Computed values

Within r2SCAN, cleavage on the (101) plane of TiSi in Pnma (FeB-type structure, axes b < c < a, cut between atomic planes 0.38 Å apart, with Ti outermost on both sides) (remark: r2SCAN probably overstates the clean faces' magnetism) is found to have a traction (at a rigid opening of 0.15 Å) of 16.7 GPa, a traction (at a rigid opening of 0.3 Å) of 26.1 GPa, a traction (at a rigid opening of 0.45 Å) of 30.5 GPa, a traction (at a rigid opening of 0.6 Å) of 31.8 GPa, a traction (at a rigid opening of 0.8 Å) of 30.4 GPa and a traction (at a rigid opening of 1.05 Å) of 26.7 GPa.

Within PBEsol, decohesion at a (0001) layer of iridium atoms substituting for cobalt in cobalt in P6$_{3}$/mmc (1 Ir per 4 primitive in-plane unit cells (planar density 4.78 × 10¹⁴ cm⁻²), electrically neutral cell, fracture plane between layers initially 1.98 Å apart) is found to have a traction (at a rigid opening of 0.25 Å) of 29.0 GPa, a traction (at a rigid opening of 0.45 Å) of 35.6 GPa, a traction (at a rigid opening of 0.52 Å) of 36.0 GPa, a traction (at a rigid opening of 0.65 Å) of 35.1 GPa, a traction (at a rigid opening of 0.9 Å) of 29.9 GPa and a traction (at a rigid opening of 1.4 Å) of 17.4 GPa.

Cleavage along the (100) plane of barium stannate in Pm$\bar{3}$m (cubic perovskite phase, separation between atomic layers spaced 2.07 Å, Ba/O outer layer on one fracture face and Sn/O outer layer on the other) was studied in r2SCAN, where its traction (at a rigid opening of 0.15 Å) equals 12.9 GPa, its traction (at a rigid opening of 0.3 Å) equals 18.0 GPa, its traction (at a rigid opening of 0.41 Å) equals 18.7 GPa, its traction (at a rigid opening of 0.45 Å) equals 18.6 GPa, its traction (at a rigid opening of 0.6 Å) equals 17.8 GPa and its traction (at a rigid opening of 0.8 Å) equals 15.1 GPa.

Cleavage on the (100) plane of InAs in F-43m (cut between atomic planes 1.53 Å apart, with In outermost on one side and As on the other) was studied in r2SCAN, where its traction (at a rigid opening of 1.4 Å) equals 13.0 GPa, its traction (at a rigid opening of 1.9 Å) equals 6.60 GPa, its traction (at a rigid opening of 2.6 Å) equals 2.44 GPa and its traction (at a rigid opening of 3.6 Å) equals 0.60 GPa.

Cleavage along the (100) plane of Cu$_{3}$Sn in Pmmn (D0ₐ type, lattice setting b < c < a, cleaved between planes spaced 1.35 Å, mixed Cu-Sn termination on one face and pure Cu on the other) was studied in r2SCAN, where its traction (at a rigid opening of 0.15 Å) equals 8.79 GPa, its traction (at a rigid opening of 0.3 Å) equals 13.1 GPa, its traction (at a rigid opening of 0.45 Å) equals 14.7 GPa, its traction (at a rigid opening of 0.6 Å) equals 15.5 GPa, its traction (at a rigid opening of 0.8 Å) equals 14.8 GPa and its traction (at a rigid opening of 1.05 Å) equals 13.2 GPa.

Cleavage along the (111) plane of lead telluride in Fm$\bar{3}$m (interlayer spacing 1.89 Å at the cut, Te termination on one face and Pb on the other) was studied in r2SCAN, where its traction (at a rigid opening of 0.15 Å) equals 3.16 GPa, its traction (at a rigid opening of 0.3 Å) equals 5.65 GPa, its traction (at a rigid opening of 0.45 Å) equals 7.54 GPa, its traction (at a rigid opening of 0.6 Å) equals 8.83 GPa, its traction (at a rigid opening of 0.8 Å) equals 9.77 GPa and its traction (at a rigid opening of 0.97 Å) equals 9.99 GPa.

Cleavage along the (311) plane of platinum in Fm$\bar{3}$m (bulk interplanar distance at the cut d = 1.19 Å) was studied in r2SCAN (remark: a lower, probably false magnetic state was set aside), where its traction (at a rigid opening of 1.05 Å) equals 21.7 GPa, its traction (at a rigid opening of 1.4 Å) equals 16.1 GPa, its traction (at a rigid opening of 1.9 Å) equals 9.55 GPa, its traction (at a rigid opening of 2.6 Å) equals 3.90 GPa and its traction (at a rigid opening of 3.6 Å) equals 0.90 GPa.

Cleavage on the (110) plane of CuBe in Pm-3m (cut between atomic planes 1.89 Å apart, with Cu and Be outermost on both sides) was studied in r2SCAN, where its traction (at a rigid opening of 1.4 Å) equals 15.7 GPa, its traction (at a rigid opening of 1.9 Å) equals 5.74 GPa, its traction (at a rigid opening of 2.6 Å) equals 1.66 GPa and its traction (at a rigid opening of 3.6 Å) equals 0.44 GPa.

Cleavage through a sheet of Ta on Mo sites in the (001) plane of MoSi2 in I4/mmm (C11b structure, 2.44 Ta per nm² or 1 per 4 primitive cells of the plane, neutral cell, cut between atomic planes 1.33 Å apart, with Si outermost on both sides) was studied in r2SCAN, where its traction (at a rigid opening of 2.2 Å) equals 5.13 GPa.

Cleavage on the (110) plane of LiF in Fm-3m (cut between atomic planes 1.41 Å apart, with Li and F outermost on both sides) was studied in r2SCAN, where its traction (at a rigid opening of 0.55 Å) equals 15.3 GPa.

Cleavage fracture along a (100) sheet of N_i defects in copper in Fm$\bar{3}$m (1 N per 4 primitive in-plane unit cells (planar density 3.92 × 10¹⁴ cm⁻²), electrically neutral cell, fracture plane between layers initially 1.79 Å apart) was studied in r2SCAN, where its traction (at a rigid opening of 0.25 Å) equals 16.0 GPa, its traction (at a rigid opening of 0.45 Å) equals 18.7 GPa, its traction (at a rigid opening of 0.65 Å) equals 17.8 GPa, its traction (at a rigid opening of 0.9 Å) equals 14.6 GPa, its traction (at a rigid opening of 1.4 Å) equals 8.49 GPa and its traction (at a rigid opening of 2.2 Å) equals 3.06 GPa.

Within r2SCAN, cleavage through a sheet of interstitial H in the (01-12) plane of Al2O3 in R-3c (corundum-type structure, 4.1 H per nm² or 1 per primitive cell of the plane, neutral cell, cut between atomic planes 1.35 Å apart, with O outermost on both sides) is found to have a traction (at a rigid opening of 0.25 Å) of 33.4 GPa, a traction (at a rigid opening of 0.39 Å) of 36.8 GPa, a traction (at a rigid opening of 0.45 Å) of 36.5 GPa, a traction (at a rigid opening of 0.65 Å) of 32.1 GPa, a traction (at a rigid opening of 0.9 Å) of 23.9 GPa and a traction (at a rigid opening of 1.4 Å) of 11.3 GPa.